Calculated properties

Calculations on KTiF4 (P4/mmm) with PBEsol yield a calculated density of 2.76 g/cm3 and a density of states at the Fermi level of 0.55 per eV per atom.
Calculations on MnBr3 (Fddd) with r²SCAN+rVV10 yield a calculated density of 4.46 g/cm3, an E_compound − E_competing phases of -26 meV atom⁻¹ and a crystal binding energy relative to isolated atoms of 2.92 eV per atom.
Calculations on ordered Sr0.5Ca0.5Zn2 (Imm2) with r2SCAN yield a calculated density of 4.89 g/cm3 and a density of states at the Fermi level of 0.485 per eV per atom.
Calculations on Ta4AlGe (I422) with PBE yield a calculated density of 13.33 g/cm3, an E_compound − E_competing phases of 34 meV atom⁻¹, a crystal binding energy relative to isolated atoms of 6.88 eV per atom and a density of states at the Fermi level of 0.59 per eV per atom.
With r²SCAN+rVV10, we obtain for BAsO3 (R3) a calculated density of 3.33 g/cm3, an E_compound − E_competing phases of 84 meV atom⁻¹ and a crystal binding energy relative to isolated atoms of 5.44 eV per atom.
Calculations on Li3AlSiO5 (Pna21) with r2SCAN yield a calculated density of 2.61 g/cm3, an E_compound − E_competing phases of 54 meV atom⁻¹ and a crystal binding energy relative to isolated atoms of 5.50 eV per atom.
With r2SCAN, we obtain for Tl2ZrF6 (P-3m1) a calculated density of 6.54 g/cm3, an E_compound − E_competing phases of 18 meV atom⁻¹ and a crystal binding energy relative to isolated atoms of 4.82 eV per atom.
With r2SCAN, we obtain for NaRuO3 (Fd-3m) a calculated density of 4.45 g/cm3 and a crystal binding energy relative to isolated atoms of 4.51 eV per atom.
With PBE, we obtain for ZrTaP (P4/nmm) a calculated density of 9.67 g/cm3, an E_compound − E_competing phases of 124 meV atom⁻¹, a crystal binding energy relative to isolated atoms of 6.86 eV per atom and a density of states at the Fermi level of 0.58 per eV per atom.
Calculations on Au2ReCl6 (P2_1/c) with r²SCAN+rVV10 yield a calculated density of 5.88 g/cm3, an E_compound − E_competing phases of 76 meV atom⁻¹, a crystal binding energy relative to isolated atoms of 3.18 eV per atom and a density of states at the Fermi level of 0.19 per eV per atom.
Calculations on TiFe4Si3 (Im-3m) with r2SCAN yield a calculated density of 6.90 g/cm3, an E_compound − E_competing phases of 7 meV atom⁻¹ and a crystal binding energy relative to isolated atoms of 5.08 eV per atom.
Experimentally, Ni3V2O8 (Cmce) has a density of 4.86 g/cm³ (powder, X-ray density, X-ray and neutron diffraction). With r²SCAN+rVV10, we obtain for Ni3V2O8 (R-3m) a calculated density of 4.99 g/cm3, an E_compound − E_competing phases of 20 meV atom⁻¹ and a crystal binding energy relative to isolated atoms of 5.63 eV per atom.